Cs4SrSn3Se9 (R3) by DFT-r2SCAN → refractive index for light polarized perpendicular to the c axis 2.216, refractive index for light polarized along the c axis 2.216
CoSbS (P213) by DFT-r2SCAN (remark: signs depend on the cell's orientation) → piezoelectric charge coefficient d14 -1.2 pC/N
La2Zr2O5Se2 (I4/mmm) by DFT-r2SCAN → NN Zr–O separation 1.95 Å, NN La–O separation 2.61 Å, NN La–Se separation 3.05 Å
RbNd2CuS4 (Cmcm), at 300 K by DFT-r2SCAN → κL,a 3.2 W m-1 K-1, lattice thermal conductivity along the b axis 1.8 W m-1 K-1, lattice thermal conductivity along the c axis 2.0 W m-1 K-1
hexagonal GaYO3 (P6_3cm) by DFT-r2SCAN (remark: signs depend on the cell's orientation) → r33 -0.61 pm/V, r51 0.37 pm/V, r13 0.23 pm/V
Ti3SrBa2O9 (Cmm2) by DFT-r2SCAN (remark: signs depend on the cell's orientation) → d33 (SHG) -11.4 pm/V, d31 (SHG) -9.61 pm/V, d32 (SHG) -9.59 pm/V
Cs2ZnH4 (Pnma) by DFT-HSE06 → ion-clamped dielectric constant 3.01, refraction index 1.73, birefringence Δn 0.003, below-gap reflectance 0.072, electronic polarizability volume 14.3 Å³ per formula unit
CdO (P3m1), at 300 K by DFT-r2SCAN → third-order force as a percentage of the second-order force for classical thermal displacements 26, percentage contribution of four-phonon processes to the scattering of heat-carrying phonons 18, wave-like tunneling share of κL in percent 4
Sn2P2Se6 (P2_1/c), at 300 K by r2SCAN+rVV10 → third-order force as a percentage of the second-order force for classical thermal displacements 18, percentage contribution of four-phonon processes to the scattering of heat-carrying phonons 17, wave-like tunneling share of κL in percent 34
RuCs2O4 (Pnma) by DFT-r2SCAN → rms displacement u_rms of O along [100] at T = 298 K 0.182 Å, rms displacement u_rms of O along [010] at T = 298 K 0.200 Å, root-mean-square displacement of oxygen along the c axis at 298 K 0.195 Å
AlAgCl5 (C2/c), at 300 K by r2SCAN+rVV10 → median heat-carrier speed in the most thermally conductive direction 1.2 km s⁻¹, τ_median of heat carriers along the axis of largest κ 1.1 ps
spinel-type Al2HgSe4 by DFT-r2SCAN → frequency of the strongest IR mode 273 1/cm, highest infrared intensity among the vibrational modes 2441 km/mol, IR intensity summed over all modes 3321 km/mol, highest infrared-active longitudinal optical mode frequency 367 1/cm
podlesnoite (BaCa2C2O6F2) by DFT-r2SCAN → phonon free energy at 50 K 86 meV/atom, phonon free energy at 100 K 85 meV/atom, phonon free energy at 200 K 74 meV/atom, phonon free energy at 298 K 57 meV/atom, phonon free energy at 600 K -30 meV/atom, phonon free energy at 1000 K -196 meV/atom
TiZrCa2Ge2O10 (P-1), at 300 K by DFT-r2SCAN → median phonon MFP for thermal transport 11 nm, median group speed of heat-conducting phonon modes 3.3 km s⁻¹, median τph (heat carriers) 3.4 ps
Ni3Fe4P6O24 (P-1) by r2SCAN+U and HSE06 → ion-clamped dielectric constant 3.51, ionic dielectric constant 6.17, refraction index 1.87, birefringence Δn 0.064, below-gap reflectance 0.092, electronic polarizability volume 43.9 Å³ per formula unit
TlCd(NO2)3 (R3) by DFT-r2SCAN → Raman shift Δν̃ of the most intense peak 116 1/cm, area percentage of the strongest Raman peak 22, scattering efficiency of the most intense Raman band 360 ×10⁻⁹ per cm per sr, spectrally integrated Raman efficiency (all bands) 1600 ×10⁻⁹ per cm per sr, mean optical dielectric constant 3.29
Na2BaMgP2O8 (P-3), positive charge carriers (holes) by r2SCAN + SOC → S (600 K, doping 1e+18 cm⁻³) 841 uV/K, S (600 K, doping 1e+19 cm⁻³) 643 uV/K, S (600 K, doping 1e+20 cm⁻³) 444 uV/K, S (600 K, doping 1e+21 cm⁻³) 246 uV/K
bradleyite (Na3MgCO7P) by DFT-r2SCAN → phonon free energy at 50 K 86 meV/atom, phonon free energy at 100 K 85 meV/atom, phonon free energy at 200 K 76 meV/atom, phonon free energy at 298 K 60 meV/atom, phonon free energy at 600 K -22 meV/atom, phonon free energy at 1000 K -182 meV/atom
IrAsP (P2_1/c), conduction electrons by HSE06 + SOC → S (300 K, doping 1e+18 cm⁻³) -515 uV/K, S (300 K, doping 1e+19 cm⁻³) -319 uV/K, S (300 K, doping 1e+20 cm⁻³) -142 uV/K, S (300 K, doping 1e+21 cm⁻³) -57 uV/K
Ga3AsS3 (Cm) by DFT-HSE06 → ion-clamped dielectric constant 6.25, refraction index 2.50, birefringence Δn 0.094, below-gap reflectance 0.184, electronic polarizability volume 24.0 Å³ per formula unit
scheelite-type ZrGeO4, positive charge carriers (holes) by r2SCAN + SOC → maximum power factor divided by relaxation time at 300 K 26 ×10¹⁰ W/(m K² s), maximum power factor divided by relaxation time at 600 K 39 ×10¹⁰ W/(m K² s), maximum power factor divided by relaxation time at 900 K 43 ×10¹⁰ W/(m K² s)
Cu2Ca3O4F2 (I4/mmm) by DFT-r2SCAN (remark: has imaginary modes; without LO-TO splitting) → maximum zone-center phonon frequency (no LO-TO splitting) 647 1/cm
Pt4ZrHf2Sb4 (I-42m), at 300 K by DFT-r2SCAN → median phonon MFP for thermal transport 97 nm, median group speed of heat-conducting phonon modes 2.0 km s⁻¹, median τph (heat carriers) 38 ps
V2CoK2O7 (P-42_1m) by r2SCAN+U and HSE06 → highest electromechanical coupling k² in the thickness-shear mode 0.4 %, largest effective transverse piezoelectric coefficient of a clamped film 0.08 C/m², energy harvesting figure of merit in the optimum orientation 0.15 GPa
Sc4N2Se3 (C2/m) by DFT-r2SCAN → cV(298 K) 0.432 kJ/(kg K)
Cd3HgTe4 (I-42m) by r2SCAN and r2SCAN+rVV10 → highest infrared-active longitudinal optical mode frequency 162 1/cm
SnInAsSe (P3m1) by r2SCAN and r2SCAN+rVV10 → static relative permittivity 13
Ru2CaP2 (I4/mmm) by DFT-r2SCAN → % change in a per 1% change in cell volume 0.11, percent c-axis strain at 1% volumetric strain 0.78
Ba2AgP2O8 (C2/m), at 300 K by DFT-r2SCAN → third-order force as a percentage of the second-order force for classical thermal displacements 15, percentage contribution of four-phonon processes to the scattering of heat-carrying phonons 10, wave-like tunneling share of κL in percent 5
RhNb2Zr2 (I4/mmm) by DFT-r2SCAN → plasma frequency 4.6 eV, Fermi velocity vF (rms) 0.40 ×10⁶ m/s, sum of the spin-up and spin-down DOS at the Fermi energy 0.96 per eV per atom, electron–phonon coupling constant λ 0.70, electron-phonon coupling parameter for transport 0.67, phonon energy at which the cumulative transport electron-phonon coupling reaches half its total 18 meV
wurtzite BeTe, at 300 K by DFT-r2SCAN → κL ∥ a (within one 100 nm grain) 23 W m-1 K-1, intragranular κ_lat along the b axis (grain size 100 nm) 23 W m-1 K-1, c-axis κph within one 100 nm crystallite 22 W m-1 K-1
GaAgSe2 (P-4m2) by r2SCAN+rVV10 and r2SCAN → elastic stiffness constant C11 95.1 GPa, elastic stiffness constant C12 30.8 GPa, elastic stiffness constant C13 53.3 GPa, elastic stiffness constant C33 90.2 GPa, elastic stiffness constant C44 17.9 GPa, elastic stiffness constant C66 7.9 GPa